We ran RPBE on KLaNbO6Ti in No. 216 and found that its density of states within about 0.2 eV of the Fermi level is 0.218 states/eV per atom.
We ran PET-MAD-S 1.6 (machine-learned potential) on HfNbAlC in P-3m1 (P-3m1 order with 17% unlike pairs) and found that its formation energy is -0.7 eV per atom.
We ran PBE+SOC on CoPW in No. 62 (under 6 GPa pressure) and found that its calculated band gap is 0.0 eV.
When AlGaIn2O6 in No. 8 is calculated with PBE (remark: doubtful: it includes the strain energy of another functional's geometry), the formation energy is -1.8 eV per atom.